DFT results

1. gaseous Pt(CO)2(thf), name: dicarbonyl(tetrahydrofuran)platinum: ωB97X-D3(BJ) shortest Pt–C bond length (central atom to ligand) 1.884 Å, longest Pt(center)–C(ligand) distance 1.899 Å, Pt(center)–O(ligand) distance 2.488 Å, C–Pt–C interatomic angle 137 °, angle between the Pt–C and Pt–O bonds 111 °
2. gaseous PtCp2, name: bis(cyclopentadienyl)platinum: ωB97X-D3(BJ) shortest Pt–C bond length (central atom to ligand) 2.124 Å, longest Pt(center)–C(ligand) distance 2.755 Å, angle subtended at Pt by the centres of the cyclopentadienyl rings 180 °